Computed values

Task: estimate the rev-vdW-DF2 result for AlHF* → AlF* + H* on W(110) (remark: this method missed its lab check).
Answer: transition-state energy relative to the adsorbed reactant 0.06 eV

Task: estimate the LAK on r2SCAN geometries result for an O atom (bonded to 2 Ga and 1 Zn at 1.87 to 1.97 Å) in amorphous In-Ga-Zn oxide (In:Ga:Zn = 1:2:1) (defect-free, quenched sample 4) (remark: such values missed their lab check; a learned potential made the glass).
Answer: ¹⁷O quadrupolar coupling constant C_Q 5.08 MHz

Task: estimate the DFT (r2SCAN) result for an O atom (bonded to 2 In and 1 Ga; to 2 In and 2 Ga without the defect; 2.52 Å from the defect) at an O vacancy (charge +2; the missing O was bonded to 1 In and 2 Ga; nearest metals Ga at 1.7 Å, Ga at 1.9 Å, In at 2.2 Å, In at 3.2 Å and Ga at 3.5 Å) in a-In-Ga-O (cation ratio In:Ga = 1:2) (remark: such values missed their lab check; a learned potential made the glass).
Answer: ¹⁷O quadrupolar coupling constant C_Q 3.94 MHz and asymmetry parameter η of the electric field gradient tensor 0.58

Task: estimate the PBEsol + Landauer transport result for interstitial O at the asymmetric 40.5° grain boundary (5 -14 3)/(-5 -13 6) (Σ23) in bcc Mo (site ranked 3 of 86 from the most stable by a learned potential, 0.66 solute atoms per nm²) (remark: the same calculation in r2SCAN missed its lab check on pure metals' clean boundaries).
Answer: increase in resistance-area product over the clean boundary 0.013 fΩ m², RA product 0.904 fΩ m², average reflection probability R for electrons incident from the (5 1̄4 3) grain 53.5 %, average reflection probability R for electrons incident from the (5̄ 1̄3 6) grain 52.9 % and Landauer G/A 0.5880 ×10¹⁵ S/m²